Computed values

At the DFT (PBE) level, the (1 0 0) Ta2AsP surface (space group Imm2) (8.4 Å film) (remark: doubtful: it includes the strain energy of another functional's geometry) shows a specific surface energy of 2.45 J/m².
According to DFT (PBE), the (0 1 0) MoP2 surface (space group Cmc2_1) (11.1 Å film) (remark: doubtful: it includes the strain energy of another functional's geometry) has a specific surface energy of 1.31 J/m².
According to PET-OMat-S (machine-learned potential), the (1 1 0) B2 FeCo surface (12.1 Å film) has a specific surface energy of 2.31 J/m².
According to PBE+D3(BJ), the (010) surface of SnMgO2 (space group P21/m) (5.3 Å film) (remark: doubtful: it includes the strain energy of another functional's geometry) has a specific surface energy of 1.05 J/m².
According to DFT (PBE), the (100) surface of beta-Ga2O3 (space group C2/m) (11.9 Å film) (remark: doubtful: it includes the strain energy of another functional's geometry) has a specific surface energy of 0.49 J/m².
According to DFT (PBEsol), the (0 1 0) SnMg2S3 surface (space group Immm) (11.0 Å film) has a specific surface energy of 0.21 J/m².
At the DFT-LDA level, the (11-20) ZnHgSeTe surface (space group R3m) (6.4 Å film) shows a specific surface energy of 0.27 J/m².
According to MACE-MPA-0 (machine-learned potential), the (0 0 1) β-AlGaO3 surface (22.4 Å film) has a specific surface energy of 1.87 J/m².
At the DFT (PBEsol) level, the (1 1 1) Zn3V surface (space group Pm-3m) (6.5 Å film) shows a specific surface energy of 2.00 J/m².
According to DFT (PBEsol), the (0 1 0) surface of ferroselite (FeSe2) (14.5 Å film) (remark: doubtful: it includes the strain energy of another functional's geometry) has a specific surface energy of 1.24 J/m².
According to PET-OMat-S (machine-learned potential), the (0 1 0) MoWTa surface (space group Fmm2) (11.5 Å film) has a specific surface energy of 2.80 J/m².
Experiment gives GaAs (zinc-blende, F-43m) a surface energy of 0.86 J/m² ((110) face). According to SevenNet-l3i5 (machine-learned potential), the (10-10) surface of wurtzite GaAs (space group P63mc) (13.9 Å film) has a specific surface energy of 0.47 J/m².
At the r2SCAN meta-GGA level, the (1 0 0) Cd3SeS2 surface (space group Imm2) (4.2 Å film) shows a specific surface energy of 0.36 J/m².
According to AM05, the (1 1 0) InCdAg surface (space group Fmmm) (9.3 Å film) (remark: doubtful: it includes the strain energy of another functional's geometry) has a specific surface energy of 0.79 J/m².
At the r2SCAN meta-GGA level, the (001) surface of RuCo5 (space group P2/m) (12.4 Å film) (remark: doubtful: it includes the strain energy of another functional's geometry) shows a specific surface energy of 2.49 J/m².
At the DFT (PBE) level, the (1 1 0) B11 AgTi surface (space group P4/nmm) (8.1 Å film) (remark: doubtful: it includes the strain energy of another functional's geometry) shows a specific surface energy of 1.58 J/m².
At the vdW-DF-cx level, the (11-20) surface of Li2BiNbO6 (space group R-3) (5.1 Å film) (remark: doubtful: it includes the strain energy of another functional's geometry) shows a specific surface energy of 1.02 J/m².
At the SevenNet-l3i5 (machine-learned potential) level, the (11-20) GaInAsSb surface (space group P3m1) (4.4 Å film) shows a specific surface energy of 0.36 J/m².
At the optB86b-vdW level, the (11-20) Si2CGe surface (space group R3m) (10.1 Å film) (remark: doubtful: it includes the strain energy of another functional's geometry) shows a specific surface energy of 0.53 J/m².
At the DFT (PBE) level, the (0 1 0) Pt2SSe2Te surface (space group Cm) (7.6 Å film) shows a specific surface energy of 0.83 J/m².
At the DFT (PBEsol) level, the (1 1 0) modified-fluorite RuO2 surface (5.1 Å film) shows a specific surface energy of 1.95 J/m².
According to DFT-LDA, the (010) surface of Mo2AsP (space group Pmc21) (6.4 Å film) (remark: doubtful: it includes the strain energy of another functional's geometry) has a specific surface energy of 2.63 J/m².
At the DFT (PBEsol) level, the (1 1 0) ZnBeO2 surface (space group I-42d) (4.5 Å film) shows a specific surface energy of 1.27 J/m².
At the DFT (PBE) level, the (1 1 0) WTiSi4 surface (space group F222) (4.1 Å film) shows a specific surface energy of 1.93 J/m².